Calculated properties

Cu3NdS3 (P-31m) / r²SCAN / energy of formation -0.99 eV per atom
orthorhombic Ca$_{4}$GaSn$_{3}$ (Pmm2, no. 25) / GGA-PBEsol / energy of formation -0.66 eV per atom
rhombohedral KBS$_{2}$ (R$\bar{3}$c, no. 167) / r2SCAN+rVV10 / energy of formation -1.02 eV per atom
monoclinic Hg$_{11}$Cd$_{12}$FeO$_{24}$ (C2/m, no. 12) / r2SCANh / energy of formation -0.86 eV per atom
tetragonal ZrOTe (P4/nmm, no. 129) / HSE06+D3 / energy of formation -2.34 eV per atom
tetragonal Ti$_{3}$Ge (I$\bar{4}$, no. 82) / LDA / energy of formation -0.48 eV per atom
Cs8Cd7In8RuF48 (Cm) / PBE0 / energy of formation -2.62 eV per atom
Hf3ZrO (Cm) / r2SCAN+rVV10 / energy of formation -1.17 eV per atom
monoclinic CoNi$_{3}$Ge$_{4}$ (P2$_{1}$/m, no. 11) / r²SCAN / energy of formation -0.22 eV per atom
orthorhombic Hf$_{2}$ZrSb (Cmcm, no. 63) / r²SCAN / energy of formation -0.49 eV per atom
tetragonal ScIr$_{2}$Ga$_{7}$ (I4/mmm, no. 139) / r²SCAN / energy of formation -0.50 eV per atom
cubic MgRu$_{2}$Si (Fm$\bar{3}$m, no. 225) / r²SCAN / energy of formation -0.36 eV per atom
Sc2Pd3Ag3 (P63/mmc) / r²SCAN / energy of formation -0.53 eV per atom
YInTe3 (R3m) / r2SCAN+rVV10 / energy of formation -1.03 eV per atom
monoclinic Ba$_{2}$Hf$_{3}$S$_{8}$ (C2/m, no. 12) / r2SCAN+rVV10 / energy of formation -2.03 eV per atom
orthorhombic N$_{2}$O (Pnma, no. 62) / rev-vdW-DF2 / energy of formation 0.02 eV per atom
In2(N2H6)F8·2H2O (P-1) / r2SCAN+rVV10 / energy of formation -1.61 eV per atom
tetragonal Be$_{15}$CdSn$_{16}$P$_{32}$ (P$\bar{4}$, no. 81) / r²SCAN / energy of formation -0.28 eV per atom
orthorhombic GeSe (Cmcm, no. 63) / r2SCAN+D4 / energy of formation -0.17 eV per atom [lab value: GeSe (Pnma): formation enthalpy = -50.3 kJ/mol (298.15 K)]
triclinic CrGe$_{7}$As$_{8}$Te$_{20}$ (P1, no. 1) / r2SCAN+rVV10 / energy of formation -0.02 eV per atom
D03 LaMg$_{3}$ / r²SCAN / energy of formation -0.15 eV per atom [lab value: formation enthalpy = -53.6 kJ/mol]
rhombohedral Y$_{2}$Tc$_{3}$Al (R$\bar{3}$m, no. 166) / r²SCAN / energy of formation -0.35 eV per atom
hexagonal LaCo$_{4}$B (P6/mmm, no. 191) / r²SCAN / energy of formation -0.10 eV per atom
Fe3Co3Ge2 (Pmmm) / r²SCAN / energy of formation -0.10 eV per atom
monoclinic Na$_{2}$Y$_{2}$(PO$_{4}$)$_{2}$(SO$_{4}$) (Cc, no. 9) / r²SCAN / energy of formation -2.73 eV per atom
monoclinic FeAs$_{3}$O$_{9}$ (Cc, no. 9) / r2SCAN+U / energy of formation -1.40 eV per atom
cubic Bi$_{3}$ScO$_{6}$ (Ia$\bar{3}$, no. 206) / r²SCAN / energy of formation -1.80 eV per atom
NaTiSi$_{2}$O$_{6}$ pyroxene (C2/c, no. 15) / r²SCAN / energy of formation -2.96 eV per atom
ZrMnPt6 (P4/mmm) / r²SCAN / energy of formation -0.83 eV per atom
tetragonal LaSbOTe$_{2}$ (P4/nmm, no. 129) / optB86b-vdW / energy of formation -1.58 eV per atom
triclinic Tm$_{7}$Ta$_{8}$VC$_{16}$ (P$\bar{1}$, no. 2) / GGA-PBEsol / energy of formation -0.60 eV per atom
orthorhombic YCuSi$_{2}$ (Cmcm, no. 63) / r²SCAN / energy of formation -0.61 eV per atom